First-principles data

Q: What does optB88-vdW give for a (100) film of NiSiSe (about 8 Å thick, with S for the outermost Se)?
A: The electron affinity χ is 4.68 eV.

Q: What does r²SCAN+D3(BJ)-ATM give for a (0 1 0) slab of Cs1 N1 O3 Os1 (Pnma) (10.9 Å thin film)?
A: The electron affinity χ is 4.00 eV.

Task: estimate the PBE0@PBE result for the (010) surface of HfZrO4 (Pc) (10.1 Å film).
Answer: electron affinity χ 2.62 eV

Q: What does HSE give for a (0001) slab of As1 K1 Rb2 (P63/mmc) (10.7 Å thin film)?
A: The electron affinity χ is 1.57 eV.